First-principles data

Crystal; Space group; Case; Functional; Remark; Result
CaF2; Fm-3m; H migration by the interstitial mechanism, fluorite-type, charge -1; HSE06; -; barrier to long-range migration in three dimensions 0.59 eV
HgCdO2; C2/m; In on Cd's site, in equilibrium with the phases into which the crystal would decompose; r2SCAN with HSE06 band edges; The perfect crystal gains by a distortion that a defect or a carrier set off in another calculation, so it is probably unstable at 0 K, and these numbers are for the undistorted form; "defect formation energy at the valence band maximum (q = +1) -1.46 eV; defect formation energy at the valence band maximum (q = 0) 0.41 eV"